Computed values

[HSE06 on r2SCAN geometries] amorphous phase of In-Ga-Zn-O with 3:1:2 cation stoichiometry, O atom (bonded to 3 In and 1 Zn; 3.39 Å from the defect) at an O vacancy with one H 3.3 Å away (charge -1; as H on metal; the missing O was bonded to 3 In and 1 Zn; the metals nearest to the vacant site are In at 1.7 Å, In at 2.1 Å, In at 2.5 Å, In at 2.7 Å and Zn at 3.7 Å) (remark: such values missed their lab check; a learned potential made the glass; it may ionize in a larger cell; metals trap two of the electrons, and in HSE06 such forms are almost never as stable as charge +1): quadrupole coupling C_Q of ¹⁷O = 2.83 MHz
[LAK on r2SCAN geometries] amorphous phase of In-Ga-Zn-O with 2:1:3 cation stoichiometry, O atom (bonded to 1 In and 3 Zn at 1.90 to 2.19 Å), defect-free, quenched sample 5 (remark: such values missed their lab check; a learned potential made the glass): quadrupole coupling C_Q of ¹⁷O = 3.56 MHz
[DFT-r2SCAN] low-density amorphous InGaZnO4 (4.75 g/cm³), O atom (bonded to 1 In, 1 Ga and 1 Zn; 3.29 Å from the defect) at an O vacancy (charge 0; the missing O was bonded to 2 In and 1 Ga; nearest metals In at 1.5 Å, Ga at 1.7 Å, Zn at 2.5 Å, In at 2.7 Å and Ga at 3.0 Å) (remark: such values missed their lab check; a learned potential made the glass; includes a lasting rearrangement of the glass): quadrupole coupling C_Q of ¹⁷O = 4.98 MHz, field-gradient asymmetry η = 0.40
[DFT-r2SCAN] amorphous In-Ga-Zn oxide (In:Ga:Zn = 4:1:1), O atom (bonded to 3 In and 1 Ga; to 2 In and 1 Ga without the defect; 3.03 Å from the defect) at interstitial H (charge -1; as a hydroxyl; nearest metals In at 2.5 Å, In at 2.7 Å, In at 2.8 Å, In at 3.2 Å and In at 3.3 Å) (remark: such values missed their lab check; a learned potential made the glass; metals trap two of the electrons, and in HSE06 such forms are almost never as stable as charge +1; includes a lasting rearrangement of the glass): quadrupole coupling C_Q of ¹⁷O = -1.61 MHz, field-gradient asymmetry η = 0.21
[LAK on r2SCAN geometries] amorphous oxide of Ga and Zn in the atomic ratio 2:1, O atom (bonded to 3 Ga; 3.26 Å from the defect) at an O vacancy (charge +2; the missing O was bonded to 2 Ga and 1 Zn; nearest metals Ga at 1.9 Å, Ga at 2.1 Å, Zn at 2.5 Å, Ga at 3.4 Å and Ga at 3.5 Å) (remark: such values missed their lab check; a learned potential made the glass): quadrupole coupling C_Q of ¹⁷O = 4.74 MHz
[LAK on r2SCAN geometries] amorphous phase of In-Ga-Zn-O with 1:4:1 cation stoichiometry, O atom (bonded to 1 In and 2 Ga; 3.43 Å from the defect) at an O vacancy (charge +2; the missing O was bonded to 1 In, 2 Ga and 1 Zn; nearest metals Ga at 1.9 Å, Zn at 2.2 Å, In at 2.3 Å, Ga at 2.4 Å and Ga at 3.5 Å) (remark: such values missed their lab check; a learned potential made the glass; includes a lasting rearrangement of the glass): quadrupole coupling C_Q of ¹⁷O = 4.92 MHz
[HSE06 on r2SCAN geometries] amorphous phase of In-Ga-Zn-O with 1:1:2 cation stoichiometry, O atom (bonded to 3 Zn; to 1 In and 3 Zn without the defect; 2.07 Å from the defect) at an O vacancy (charge +2; the missing O was bonded to 4 Zn; nearest metals Zn at 2.2 Å, Zn at 2.5 Å, Zn at 2.6 Å, Ga at 3.3 Å and Ga at 3.6 Å) (remark: such values missed their lab check; a learned potential made the glass; the sign means little, as η is near 1): quadrupole coupling C_Q of ¹⁷O = -4.40 MHz
[HSE06 on r2SCAN geometries] amorphous In-Ga-Zn oxide (In:Ga:Zn = 1:2:1), O atom (neighbours Ga at 1.85 Å (which has 4 O), Zn at 1.92 Å (4 O), In at 2.06 Å (4 O); 3.04 Å from the defect) at an O vacancy holding one H (charge +1; as H on metal; the missing O was bonded to 1 In, 1 Ga and 1 Zn; nearest metals Zn at 2.0 Å, Ga at 2.0 Å, In at 2.9 Å, Ga at 3.1 Å and Ga at 3.2 Å) (remark: such values missed their lab check; a learned potential made the glass): quadrupole coupling C_Q of ¹⁷O = 6.05 MHz, field-gradient asymmetry η = 0.64